- amorphous 1:4:1 indium-gallium-zinc oxide, Zn atom (bonded to 5 O; 3.78 Å from the defect) at interstitial H (charge -1; as a hydroxyl; nearest metals Ga at 2.5 Å, In at 2.7 Å, In at 2.8 Å, In at 3.2 Å and Ga at 3.2 Å): r²SCAN (remark: not checked against measurements; a learned potential made the glass; metals trap two of the electrons, and in HSE06 such forms are almost never as stable as charge +1; without the cell's charged background, about 0.2 eV higher per unit of positive charge; with the core hole its sign may differ) Zn 1s BE shift (initial state only) vs. mean Zn BE of the defect-free film -0.07 eV, initial-state Zn 1s core-level binding energy shift relative to the same atom in the defect-free structure 0.04 eV
- zircon-type hafnium silicate, Ce$_\text{Hf}$ center: r2SCAN with HSE06 band edges (remark: may be too deep; such peaks were too low in GaN; not checked against measurements) luminescence band maximum for radiative capture of a hole by the defect with charge -1 3.14 eV